First-principles data

GaMg2CuSe4 (space group I-42m)
functional: DFT (r2SCAN)
crystal density: 4.30 g/cm3
decomposition energy (negative if stable): 30 meV atom⁻¹
cohesive energy per atom: 3.53 eV atom⁻¹

Sr3Cu3Zn (space group Cmcm)
functional: DFT (r2SCAN)
crystal density: 4.94 g/cm3
decomposition energy (negative if stable): 50 meV atom⁻¹
cohesive energy per atom: 2.72 eV atom⁻¹
density of states at the Fermi level: 0.43 per eV per atom